First-principles data

RuSi [Pm-3m], randomly placed Ru vacancies, 2.8 per 100 lattice sites, or 6% of the Ru sites
functional: PBEsol
minimum interatomic distance r_min for Ru-Ru pairs: 2.86 Å
minimum Ru–Si nearest-neighbor distance: 2.43 Å
minimum interatomic distance r_min for Si-Si pairs: 2.63 Å